Computed values

Formula	Symmetry	Functional	Computed widest gap near the Fermi level [eV]	Computed gap between filled and empty levels [eV]	lab value
Hf1 O4 Si1	P63mc, #186	PBE	4.788	4.788	Hf1 O4 Si1 (amorphous): band gap = 6.0 eV